Calculated properties

Task: estimate the r2SCAN result for Ba2Au4ZnIn3 (space group No. 115).
Answer: ρ × λ (worst axis) 21.5 ×10⁻¹⁶ Ω m²

Q: What does r2SCAN+rVV10 give for Ca5PuTe6 (space group C2/m)?
A: The ρ × λ (worst axis) is 117 ×10⁻¹⁶ Ω m² and the charge-current spin polarization Pj is 27 %.